Within DFT-PBEsol, wurtzite Al$_{0.67}$Sc$_{0.33}$N doped with O (6.25% of anion sites), charge-compensated by cation vacancies (2.08% of cation sites) (stress-free, Al$_{31}$Sc$_{16}$N$_{45}$O$_3$ SQS supercell, one configuration) is found to have a static permittivity perpendicular to c (at fixed strain) of 9.78 and a static permittivity along c (at fixed strain) of 13.59.

Within hybrid DFT (HSE06), (Ca, Ge)-codoped w-AlN with Ca on 12.5% and Ge on 12.5% of cation sites (stress-free, Al$_{36}$Ca$_6$Ge$_6$N$_{48}$ SQS supercell, one configuration) is found to have a static permittivity perpendicular to c (at fixed strain) of 8.72 and a static permittivity along c (at fixed strain) of 9.78.

Within r²SCAN+rVV10, wurtzite GaN with Y on 16.7% of the cation sites ((0001) film at -2% biaxial strain, one quasi-random Ga40Y8N48 cell) (remark: not checked against measurements) is found to have a static permittivity perpendicular to c (at fixed strain) of 10.31 and a static permittivity along c (at fixed strain) of 11.92.

wurtzite Al$_{0.75}$Sc$_{0.25}$N with 8.33% La on the cation sublattice ((0001) film, in-plane biaxial strain +2%, a single quasi-random Al$_{32}$Sc$_{12}$La$_4$N$_{48}$ configuration) was studied in DFT (r2SCAN) (remark: not checked against measurements), where its static permittivity perpendicular to c (at fixed strain) equals 11.16 and its static permittivity along c (at fixed strain) equals 16.04.

wurtzite AlN with As on 8.33% of the anion sites (stress-free, Al48N44As4 cell) was studied in r²SCAN+rVV10, where its static permittivity perpendicular to c (at fixed strain) equals 8.61 and its static permittivity along c (at fixed strain) equals 10.78.

Within DFT (r2SCAN), wurtzite AlN doped with O (6.25% of anion sites), charge-compensated by cation vacancies (2.08% of cation sites) ((0001) film under +3% biaxial epitaxial strain, Al$_{47}$N$_{45}$O$_3$ cell) (remark: not checked against measurements) is found to have a static permittivity perpendicular to c (at fixed strain) of 8.10 and a static permittivity along c (at fixed strain) of 10.22.

Within DFT (LDA), wurtzite AlN with Zn on 6.25% of the cation sites and compensating vacancies on 2.08% of the N sites (stress-free, Al$_{45}$Zn$_3$N$_{47}$ SQS supercell, one configuration) is found to have a static permittivity perpendicular to c (at fixed strain) of 8.27 and a static permittivity along c (at fixed strain) of 10.00.

Within r²SCAN+rVV10, wurtzite Al0.75Sc0.25N with Zn on 2.08% of the cation sites and O on 2.08% of the anion sites (stress-free, one quasi-random Al35Sc12ZnN47O cell) is found to have a static permittivity perpendicular to c (at fixed strain) of 9.12 and a static permittivity along c (at fixed strain) of 11.94.

Within DFT (LDA), wurtzite AlN with 8.33% In on the cation sublattice (stress-free, Al$_{44}$In$_4$N$_{48}$ SQS supercell, one configuration) is found to have a static permittivity perpendicular to c (at fixed strain) of 8.38 and a static permittivity along c (at fixed strain) of 9.83.

wurtzite AlN with 8.33% Cr on the cation sublattice (stress-free, Al$_{44}$Cr$_4$N$_{48}$ SQS supercell, one configuration) was studied in hybrid DFT (HSE06), where its static permittivity perpendicular to c (at fixed strain) equals 8.32 and its static permittivity along c (at fixed strain) equals 9.88.

Within DFT-PBEsol, (Mg, Si)-codoped w-GaN with Mg on 4.17% and Si on 4.17% of cation sites (stress-free, Ga$_{44}$Mg$_2$Si$_2$N$_{48}$ SQS supercell, one configuration) (remark: not checked against measurements) is found to have a static permittivity perpendicular to c (at fixed strain) of 10.07 and a static permittivity along c (at fixed strain) of 11.12.

(Be, Sn)-codoped w-GaN with Be on 4.17% and Sn on 4.17% of cation sites (stress-free, Ga$_{44}$Be$_2$Sn$_2$N$_{48}$ SQS supercell, one configuration) was studied in hybrid DFT (HSE06) (remark: not checked against measurements), where its static permittivity perpendicular to c (at fixed strain) equals 9.49 and its static permittivity along c (at fixed strain) equals 10.53.

wurtzite GaN with Be on 25% of the cation sites and Sn on 25% of the cation sites (stress-free, one quasi-random Ga24Be12Sn12N48 cell) was studied in DFT (LDA) (remark: not checked against measurements), where its static permittivity perpendicular to c (at fixed strain) equals 12.10 and its static permittivity along c (at fixed strain) equals 13.09.

Within hybrid DFT (HSE06), wurtzite GaN with Nd on 25% of the cation sites (stress-free, one quasi-random Ga36Nd12N48 cell) (remark: not checked against measurements) is found to have a static permittivity perpendicular to c (at fixed strain) of 11.99 and a static permittivity along c (at fixed strain) of 14.35.

Within DFT (r2SCAN), wurtzite AlN with Zn on 8.33% of the cation sites and Ti on 8.33% of the cation sites ((0001) film at +3% biaxial strain, one quasi-random Al40Zn4Ti4N48 cell) (remark: not checked against measurements) is found to have a static permittivity perpendicular to c (at fixed strain) of 9.45 and a static permittivity along c (at fixed strain) of 12.82.

wurtzite Al$_{0.67}$Sc$_{0.33}$N with 8.33% La on the cation sublattice (stress-free, Al$_{28}$Sc$_{16}$La$_4$N$_{48}$ SQS supercell, one configuration) was studied in DFT (LDA), where its static permittivity perpendicular to c (at fixed strain) equals 11.76 and its static permittivity along c (at fixed strain) equals 16.01.

charge-compensated wurtzite Ga$_{0.75}$Sc$_{0.25}$N with 2.08% of the cation sites and 2.08% of the N sites vacant (stress-free, Ga$_{35}$Sc$_{12}$N$_{47}$ SQS supercell, one configuration) was studied in r²SCAN+rVV10 (remark: not checked against measurements), where its static permittivity perpendicular to c (at fixed strain) equals 10.48 and its static permittivity along c (at fixed strain) equals 12.71.

Within DFT (r2SCAN), Be,O-codoped wurtzite AlN with 8.33% of the cation sites occupied by Be and 8.33% of the anion sites by O (stress-free, Al$_{44}$Be$_4$N$_{44}$O$_4$ SQS supercell, one configuration) is found to have a static permittivity perpendicular to c (at fixed strain) of 7.84 and a static permittivity along c (at fixed strain) of 9.13.

Within DFT (LDA), wurtzite GaN with Lu on 33.3% of the cation sites ((0001) film at -1% biaxial strain, one quasi-random Ga32Lu16N48 cell) (remark: not checked against measurements) is found to have a static permittivity perpendicular to c (at fixed strain) of 10.54 and a static permittivity along c (at fixed strain) of 12.59.

Within DFT (r2SCAN), wurtzite Zn$_{0.67}$Mg$_{0.33}$O with indium substituted on 8.33% of cation sites and a compensating cation-vacancy concentration of 4.17% of cation sites (stress-free, Zn$_{26}$Mg$_{16}$In$_4$O$_{48}$ SQS supercell, one configuration) (remark: not checked against measurements) is found to have a static permittivity perpendicular to c (at fixed strain) of 7.44 and a static permittivity along c (at fixed strain) of 11.40.

Within DFT (r2SCAN), (Zn, Zr)-codoped w-AlN with Zn on 8.33% and Zr on 8.33% of cation sites ((0001) film, in-plane biaxial strain +2%, a single quasi-random Al$_{40}$Zn$_4$Zr$_4$N$_{48}$ configuration) (remark: not checked against measurements) is found to have a static permittivity perpendicular to c (at fixed strain) of 9.25 and a static permittivity along c (at fixed strain) of 12.39.

(In, Gd)-codoped w-AlN with In on 4.17% and Gd on 4.17% of cation sites (stress-free, Al$_{44}$In$_2$Gd$_2$N$_{48}$ SQS supercell, one configuration) was studied in DFT-PBEsol, where its static permittivity perpendicular to c (at fixed strain) equals 8.84 and its static permittivity along c (at fixed strain) equals 10.50.

Within hybrid DFT (HSE06), wurtzite GaN with Yb on 25% of the cation sites (stress-free, one quasi-random Ga36Yb12N48 cell) (remark: not checked against measurements) is found to have a static permittivity perpendicular to c (at fixed strain) of 10.10 and a static permittivity along c (at fixed strain) of 12.35.

(Ga, Y)-codoped w-AlN with Ga on 16.7% and Y on 16.7% of cation sites (stress-free, Al$_{32}$Ga$_8$Y$_8$N$_{48}$ SQS supercell, one configuration) was studied in r²SCAN+rVV10, where its static permittivity perpendicular to c (at fixed strain) equals 9.52 and its static permittivity along c (at fixed strain) equals 11.47.